DFT results

1. amorphous SiO2 with 1.4 free OH per nm², etch step (*O)2SiF2 + HF(g) + H2O(g) → (*O)SiF3 + *OH + H2O(g) (HF breaking the Si-O back bond, with H2O as the proton's relay; once the site has reacted with 1 HF), at the Si that starts bonded to F at 1.58, F at 1.58, O at 1.59 and O at 1.61 Å, whose 1.61 Å bond breaks, 1.45 nm² cell: transition-state theory on HSE06-D3(BJ)//r2SCAN+rVV10 with a ωB97M-V cluster correction (remark: r2SCAN+rVV10 missed its lab check on barriers; one patch of a glass that a learned potential made; one site of one small amorphous model; the surface is metastable, as it has a lower form) base-10 logarithm of the first-order rate constant in s⁻¹ for reaction of the adsorbed reactant at 25 °C -6.9, base-10 logarithm of the first-order rate constant in s⁻¹ for reaction of the adsorbed reactant at 250 °C 0.7, base-10 logarithm of the first-order rate constant in s⁻¹ for reaction of the adsorbed reactant at 600 °C 4.8